{"formula": "ordered Hf₀.₇₅Zr₀.₂₅C(110) surface", "sg": "P4/mmm", "case": "4.6-Å-thick slab", "xc": "HISS", "remark": "doubtful: it includes the strain energy of another functional's geometry", "surface formation energy [J/m²]": 1.93}
{"formula": "Al₉Mg₅", "sg": "R3̄m", "case": "neutral interstitial Mg, 56-atom cell, Mg-rich growth conditions", "xc": "LDA", "remark": "doubtful: it includes the strain energy of another functional's geometry", "defect formation energy [eV]": 0.55}
{"formula": "GaCrNbC(112̄0) surface", "sg": "P6₃mc", "case": "4.5-Å-thick slab", "xc": "r²SCAN", "density of states within about 0.2 eV of the Fermi energy [states/eV per atom]": 0.598}
{"formula": "Na₃BrI₂", "sg": "Immm", "xc": "r²SCAN", "atomic volume [A^3/atom]": 31.3}
{"formula": "Ga₃ZnY₂", "sg": "P3m1", "case": "neutral vacancy on the Ga sublattice (site 1 of 3), 24-atom host supercell", "xc": "LDA", "density of states within about 0.4 eV of the Fermi energy [states/eV per atom]": 0.513}
{"formula": "φ-In₂Ag", "sg": "I4/mcm", "case": "Pt-on-Ag substitution, site fraction 1/8", "xc": "BEEF-vdW", "density of states within about 0.4 eV of the Fermi energy [states/eV per atom]": 0.434}
{"formula": "LiNbO3-type MgTiO3", "sg": "R3c", "case": "Ge substituting for Ti, 1 in 8", "xc": "rMS-RPBEl", "calculated width of the largest electronic gap close to EF [eV]": 3.671, "calculated energy of the lowest unoccupied state relative to the highest occupied state [eV]": 3.671, "observed": "undoped MgTiO3 (R-3): band gap 3.7 eV (298 K)"}
{"formula": "AgAuLa₂Mg₄(110) surface", "sg": "Amm2", "case": "8.0-Å-thick slab", "xc": "r²SCAN", "workfunction [eV]": 3.47}
{"formula": "MoCo5", "sg": "P-62m", "xc": "HSE06", "magnetic moment [μB per atom]": 1.49}
{"formula": "Ag₅Pt", "sg": "P4/mmm", "case": "neutral vacancy on the Ag sublattice (site 2 of 3), 24-atom host supercell", "xc": "HSE12s", "density of states within about 0.4 eV of the Fermi energy [states/eV per atom]": 0.274}
{"formula": "SnPbK₂As₂(112̄0) surface", "sg": "P3m1", "case": "8.4-Å-thick slab", "xc": "HSE06", "EA [eV]": 2.50}
{"formula": "AgHS", "sg": "Aem2", "case": "2D sheet, 4-layer slab", "xc": "MGGAC", "EA [eV]": 3.57}
{"formula": "Ca2Rh", "sg": "Fm-3m", "case": "Pt substituting for Rh, 1 in 16", "xc": "HSE06", "density of states within about 0.4 eV of the Fermi energy [states/eV per atom]": 0.505}
{"formula": "Sn₃AgAu₃(101̄1) surface", "sg": "R3̄", "case": "12.9-Å-thick slab", "xc": "vdW-DF3-opt1", "remark": "doubtful: it includes the strain energy of another functional's geometry", "surface formation energy [J/m²]": 0.69}
{"formula": "PtIrSi(110) surface", "sg": "F4̄3m", "case": "8.0-Å-thick slab", "xc": "HSE06", "remark": "doubtful: it includes the strain energy of another functional's geometry", "surface formation energy [J/m²]": 2.28}
{"formula": "A15 CoV₃", "case": "Ca-on-vanadium substitution, site fraction 1/24", "xc": "HSE06", "energy of substitution [eV]": 4.81}
{"formula": "VCsSSe₂(010) surface", "sg": "P1̄", "case": "19.7-Å-thick slab", "xc": "r²SCAN", "largest on-site spin moment [Bohr magnetons]": 1.446}
{"formula": "CdAl4P4Se", "sg": "R3m", "case": "neutral P vacancy (site 2 of 4), 40-atom cell", "xc": "rev-vdW-DF2", "remark": "doubtful: the moment doesn't fit the electron count, so bands are partly filled on this k-mesh", "net spin magnetisation per cell [Bohr magnetons]": 0.556, "largest on-site spin moment [Bohr magnetons]": 0.030}
{"formula": "Rh₄SrSi₃", "sg": "P4/mmm", "case": "neutral interstitial Si, 32-atom supercell, elemental reference states", "xc": "HSE06", "remark": "doubtful: it includes the strain energy of another functional's geometry", "defect formation energy [eV]": -1.45}
{"formula": "MgGe₂I₆", "sg": "C2/m", "case": "2D sheet, layer number N = 1", "xc": "rVV10", "energy of cleavage [J/m²]": 0.27}
{"formula": "Ga4Se3S", "sg": "C2/m", "case": "neutral Se-on-Ga antisite (site 4 of 4), 32-atom cell", "xc": "HSE06+D3(BJ)", "remark": "doubtful", "calculated width of the largest electronic gap close to EF [eV]": 0.878}
{"formula": "CuMoO4-III", "sg": "P-1", "case": "Se substituting for Cu, 1 in 4", "xc": "r²SCAN", "remark": "not the ground state", "net spin magnetisation per cell [Bohr magnetons]": 1, "largest on-site spin moment [Bohr magnetons]": 0.493}
{"formula": "Fe2Pt2Ni5", "sg": "C2/m", "xc": "r²SCAN", "min. optical phonon freq. at Γ (imag. as negative) [cm-1]": 71.28}
{"formula": "GeO", "sg": "Pca2₁", "xc": "r2SCAN+rVV10", "atomic volume [A^3/atom]": 15.8}